{"compound": "pristine InP (110) facet", "system": "surface P atom (bonded to 3 In, and to O of the adsorbate; 0.1 Å below the adsorbate-free surface's top heavy atom) beside reacted N2O (split into N2 (with no bond to the surface) and O (on P)), adsorbed at a surface density of 0.68 × 10¹⁴ per cm²", "method": "r2SCAN+rVV10", "remark": "other products may be lower", "shortest bond length P-In [Å]": 2.56, "longest bond length P-In [Å]": 2.61, "bond length P-O (to the adsorbate) [Å]": 1.51}